Calculated properties

When C2 Mo1 Sc1 (P6$_{3}$/mmc) is calculated with r2SCAN, the V/N is 11 Å^3/atom. We ran BEEF-vdW on a neutral Ni vacancy in TiNiSi4 (C2/m) (36-atom cell) and found that its density of states within about 0.4 eV of the Fermi energy is 0.386 states/eV per atom. When a neutral vacant scandium site (VSc) (12-fold site) in Ge3 Pd2 Sc2 (P2$_{1}$/m) (28-atom cell) is calculated with r2SCAN, the density of states within about 0.4 eV of the Fermi energy is 0.443 states/eV per atom. When C4 Mo1 Si2 Ta1 (P3m1) is calculated with HSE06, the calculated band gap E$_{g}$ is 0.0 eV. When the (11$\bar{2}$0) facet of Ba1 F6 Os1 (R$\bar{3}$m) (11.3 Å film) is calculated with HSE06, the calculated band gap E$_{g}$ is 1.7 eV. When the (11-20) surface of RbIrTe2 (R-3m) (10.3 Å film) is calculated with WC, the ionization energy is 3.3 eV. When a lead-for-tin substitution (PbSn) in Ge5 Si2 Sn1 (Pmm2) (1 in 4) is calculated with MS0, the calculated maximum bandgap in the neighbourhood of the Fermi energy is 0.293 eV and the calculated HOMO-LUMO gap is 0.293 eV. When In1 Mg1 N3 Si1 (Cc) is calculated with LDA, the m$_{h}$* (harmonic average over directions) is 1.097 m₀. We ran HSE06 on the (100) facet of Mo1 Ta5 (C2/m) (19.6 Å film) and found that its E$_{vac}$ − E$_{F}$ is 3.8 eV. We ran r2SCAN on AlGaGe2O7 (Cc) and found that its energy of mixing ΔE$_{mix}$ (reference states: Al$_{2}$Ge$_{2}$O$_{7}$ and Ga$_{2}$Ge$_{2}$O$_{7}$, both in space group C2/c) is 1.336 meV/atom. We ran r²SCAN+D3(BJ)-ATM on As1 Sc1 Se1 (Pnma) and found that its calculated minimum direct band gap is 0.757 eV. We ran LDA on Ru1 Si1 Zr1 (P2$_{1}$/m) and found that its density of states within about 0.4 eV of the Fermi energy is 0.524 states/eV per atom. When the (10-10) surface of BaCaF2 (R-3m) (5.0 Å film) is calculated with SOGGA (remark: doubtful: it includes the strain energy of another functional's geometry), the surface energy per unit area is 0.5 J m⁻². We ran HSE06 on As2 Ba6 Pt1 (C2/m) (remark: doubtful: it includes the strain energy of another functional's geometry) and found that its formation energy is -0.9 eV atom⁻¹. When the (110) surface of BaCuSn (C2/m) (16.6 Å film) is calculated with PBEsol, the density of states within about 0.2 eV of the Fermi energy is 0.472 states/eV per atom. When a neutral O vacancy in FrHO (Cmc21) (36-atom cell, from the pure elements) is calculated with MS1 (remark: doubtful: it includes the strain energy of another functional's geometry), the energy of formation is 3.6 eV. When a tin-for-arsenic substitution (SnAs) in As1 O3 Sc1 (R3m) (1 in 7) is calculated with PBEsol (remark: doubtful: two programs disagree under PBEsol), the maximum site-projected spin moment is 0.361 Bohr magnetons. We ran PBEsol on As4 Be1 Ge1 Si1 Zn1 (I$\bar{4}$) and found that its C$_{33}$ is 120.5 GPa, its C$_{44}$ is 60.40 GPa, its Γ-point frequency of the computational cell's topmost phonon branch is 510.6 cm⁻¹, its energy of mixing ΔE$_{mix}$ (reference states: BeZnGe$_{2}$As$_{4}$ and BeZnSi$_{2}$As$_{4}$, both in space group I$\bar{4}$) is 2.906 meV/atom, its isotropic Poisson ratio (VRH) is 0.237 and its longitudinal wave velocity of the polycrystalline aggregate is 5.379 km/s. We ran mBEEF on Au4 Hf1 Mg3 (P4/mmm) and found that its density of states within about 0.4 eV of the Fermi energy is 0.436 states/eV per atom. When CaIrAlGa5 (P4mm) is calculated with SCAN+rVV10, the calculated band gap E$_{g}$ is 0.0 eV. We ran HSE06 on a chlorine-for-sulfur substitution (ClS) (site 1 of 2) in Ag2 Hg1 S3 Se1 Sn1 (Cm) (1 in 12) (remark: doubtful: it includes the strain energy of another functional's geometry) and found that its substitutional energy is 0.4 eV. We ran HISS on Ga2 Rh1 Sc3 (P4/mmm) and found that its density of states within about 0.4 eV of the Fermi energy is 0.330 states/eV per atom. When a phosphorus-for-tellurium substitution (PTe) (next to 3 Pd) in Hf1 Pd1 Te4 (P$\bar{3}$m1) (1 in 16) is calculated with r²SCAN+rVV10, the density of states within about 0.4 eV of the Fermi energy is 0.306 states/eV per atom. When the (101) facet of Hf1 Si3 Ta4 (I4/mcm) (6.8 Å film) is calculated with PBEsol, the density of states within about 0.2 eV of the Fermi energy is 0.720 states/eV per atom. We ran TASK on a 2D sheet of At2 Br1 (C2) (2 layers) and found that its EA is 4.8 eV. When a neutral vacant molybdenum site (Va$_{\mathrm{Mo}}$) in Mo1 V6 W1 (Amm2) (32-atom cell) is calculated with r2SCAN, the density of states within about 0.4 eV of the Fermi energy is 1.289 states/eV per atom. When a nitrogen-for-sulfur substitution (NS) (site 1 of 2) in dipotassium disulfide (P$\bar{6}$2m) (1 in 18) is calculated with r2SCAN, the length of lattice vector a is 8.462 Å, the unit-cell edge length c is 5.813 Å, the d$_{avg}$ (doped site to nearest atom) is 1.678 Å and the lattice volume change on a per-atom basis is -1.538 %. When the (010) facet of Cd3 Mg2 Se2 Te3 (Imm2) (4.5 Å film) is calculated with r²SCAN+rVV10 (remark: doubtful: it includes the strain energy of another functional's geometry), the surface energy per unit area is 0.4 J m⁻². We ran PBEsol on C1 Ga2 Nb3 (P4$_{1}$32) and found that its V/N is 14 Å^3/atom. When a (100) film of CaMgSb2 (about 9 Å thick ({100} on the underlying tetragonal axes), with Cd for the outermost Mg) is calculated with PBEsol, the mean nearest-neighbour distance is 2.916 Å, the thickness t measured between outermost atomic centres is 6.938 Å and the substituent–host NN distance in the slab is 2.746 Å. We ran sX-LDA on Ru substituting for Ir in Sc2Ir (Fd-3m) (1 in 8) and found that its density of states within about 0.4 eV of the Fermi energy is 0.684 states/eV per atom. We ran MACE-MPA-0 (machine-learned potential) on Ni3 Pt1 Sc4 (R$\bar{3}$m) and found that its C$_{44}$ is 47.97 GPa, its isotropic Poisson ratio (VRH) is 0.325, its longitudinal wave velocity of the polycrystalline aggregate is 5.036 km/s, its transverse sound velocity v$_{t}$ of the polycrystalline aggregate is 2.565 km/s and its elastic Debye temperature θ$_{D}$ is 336.3 K.